| compound | symmetry | system | method | result | measured |
|---|---|---|---|---|---|
| Mn₄Ni₂RhPd | I4/mmm | - | DFT-r2SCAN | density 8.64 g/cm³; energy above competing phases 28 meV/atom; cohesive energy 4.34 eV/atom; states at Fermi level 0.54 per eV per atom | - |
| Tl2CdSe2 | Ibam | - | DFT-HSE06 | calculated band gap 1.4 eV | - |
| LiLuGe₂O₆ | P-31c | compare: mixture | PBE against the same mixture | energy in PBE above the mixture of its competing phases 37 meV per atom | - |
| V₂N | Pnnm | - | DFT-r2SCAN | density 6.22 g/cm³; energy above competing phases 12 meV/atom; cohesive energy 5.79 eV/atom; states at Fermi level 0.60 per eV per atom | V2N (hexagonal, P-31m): density 5.99 g/cm³ (theoretical density) |
| Bi2NiO2F4 | I4/mmm | - | DFT-r2SCAN | density 8.35 g/cm³; energy above competing phases 36 meV/atom; cohesive energy 4.09 eV/atom | - |
| K2LiYP2 | Ibam | - | HSEsol | volume 27 Å³ per atom | - |
| cubic PbHfO₃ | - | - | DFT-r2SCAN | electronic permittivity by r2SCAN 6.01 | - |
| Na₃Mo₂Br₉ | Cm | - | r2SCAN+rVV10 | energy of formation -1.2 eV per atom | - |
| K₃Cu₂O₄ | Cmcm | - | DFT-r2SCAN | calculated band gap 0.3 eV | - |
| Mg₃SbAs | R-3 | - | r2SCAN+rVV10 | net moment 0.0 μB per atom | - |
| Ge2Si7Cl | R-3m | - | r2SCAN+rVV10 | energy of formation -0.2 eV per atom | - |
| CsPaSe₃ | Pnma | - | r2SCAN+rVV10 | net moment 0.0 μB per atom | - |